First-principles data

At the GGA-PBEsol level, CsKIn3 (I4/mmm) (remark: doubtful: the cell and its end members may not have kept one structure) shows an energy of mixing from Cs2In3 and K2In3 in the I4/mmm structure of 12.27 meV/atom.
At the DFT-LDA level, tetragonal UNi$_2$P$_2$ (I4/mmm) shows a magnetic moment of 0.26 μB/atom.
At the r²SCAN level, a (110)-oriented surface of tetragonal PtNi$_2$CuAl$_4$ (P4mm) (4.1 Å thin film) shows a work function of 4.80 eV.
At the PET-OMAD-S (machine-learned potential) level, trigonal InSn$_2$Te$_3$ (P-3m1) shows a volume of 30.3 Å³/atom.
According to GGA-PBEsol, the Nb$_{Te}$ defect in hexagonal TeO$_3$ (P6$_3$22) (substitution level 1/12) has a substitution energy of -5.07 eV.
At the r2SCAN+D3(BJ)-ATM level, Mg substituting for Ag (next to 12 Ag) in Ag3Cu4 (R-3m) (8.33% Mg) shows a density of states within about 0.4 eV of the Fermi level of 0.272 states/eV per atom.
At the HSE level, the Na$_{Cd}$ defect (site 2 of 2) in triclinic Pb$_4$Cd$_3$SeTe$_6$ (P-1) (substitution level 1/6) shows a calculated widest gap near the Fermi level of 0.782 eV and a calculated gap between filled and empty levels of 0.000 eV.
At the r²SCAN level, the neutral Ba$_{Cu}$ defect in tetragonal Ba$_2$CuO$_2$F$_2$ (I4/mmm) (35 atoms per supercell) shows a density of states within about 0.4 eV of the Fermi level of 0.086 states/eV per atom.
According to HSE, N substituting for As (next to 4 In) in In3Ga2As2Sb3 (R3m) (1 in 8) has a substitution energy of 2.41 eV.
According to r²SCAN, a (100)-oriented surface of tetragonal Cs$_2$IrFCl$_5$ (I4mm) (3.6 Å thin film) has an ionization potential of 5.90 eV.
At the SOGGA level, a (10-10) slab of KCoCl$_3$ (≈12-Å-thick layer with the outermost K substituted by Cs, indices in the ordered crystal's lattice basis) shows a magnetic moment of 0.60 μB/atom.
According to r2SCAN+D4, CdHg3SeS3 (R3m) (remark: doubtful: it includes the strain energy of another functional's geometry) has an energy of mixing from CdHg3Se4 and CdHg3S4 in the P-43m structure of 4.140 meV/atom.